First-principles data

Compound, Symmetry, System, Functional, Remark, Result, lab value
AgCrTe2, Cm, -, PBEsol, not the ground state, highest spin magnetic moment among all atomic sites 2.725 Bohr magnetons, -
CaFeOS, "P21, no. 4", keeping the CaFeOSe lattice, HSE06, -, highest spin magnetic moment among all atomic sites 3.562 Bohr magnetons, -
Y3VO6, R3, -, r²SCAN+D3(BJ)-ATM, -, highest spin magnetic moment among all atomic sites 1.659 Bohr magnetons, -
TlNiAlF6, "P312, no. 149", -, HSE06, -, highest spin magnetic moment among all atomic sites 1.795 Bohr magnetons, -
NaCrHfTe4, "Cm, no. 8", opposite spins on successive (110) layers, HSE06, -, highest spin magnetic moment among all atomic sites 3.408 Bohr magnetons, -
InFeB2O6, R-3, spins parallel, LDA+U, -, highest spin magnetic moment among all atomic sites 3.967 Bohr magnetons, -
Li2PbMnCl6, "P-1, no. 2", 120° spin spiral, PBEsol, -, highest spin magnetic moment among all atomic sites 4.276 Bohr magnetons; ΔE vs. the calculation with initially parallel spins -4.091 meV per Mn atom, -
BaFeSO6, P312, -, r²SCAN+SOC, -, highest spin magnetic moment among all atomic sites 1.796 Bohr magnetons; highest atom-resolved orbital moment mL in absolute value 0.006 Bohr magnetons, -
rock-salt TbTe, -, -, HSE06, -, highest spin magnetic moment among all atomic sites 5.979 Bohr magnetons, -
AgNaVF6, "F-43m, no. 216", -, LDA, -, highest spin magnetic moment among all atomic sites 1.021 Bohr magnetons, -
V2Re2S3Te5, "P3m1, no. 156", -, HSE06, doubtful, highest spin magnetic moment among all atomic sites 1.570 Bohr magnetons, -
UFeGa5, "I4/mmm, no. 139", -, HSEsol, -, highest spin magnetic moment among all atomic sites 2.350 Bohr magnetons, -
C12H16Cl2CuN4O2, P-1, -, rVV10, -, highest spin magnetic moment among all atomic sites 0.538 Bohr magnetons, -
PtNO2F6, "Cmmm, no. 65", +1.6% uniaxial strain parallel to [010], HSE06+D3(BJ), -, highest spin magnetic moment among all atomic sites 0.573 Bohr magnetons, -
Ni2GeO4, Fd-3m, at 5 GPa, AM05, -, highest spin magnetic moment among all atomic sites 1.536 Bohr magnetons, "Ni2GeO4 (spinel, Fd-3m) at ambient pressure: ordered moment 2.2 μB (for Ni, neutron diffraction)"
CoMnVS4, "Cm, no. 8", parallel (FM) spin order, MS-PBEl, -, highest spin magnetic moment among all atomic sites 1.544 Bohr magnetons, -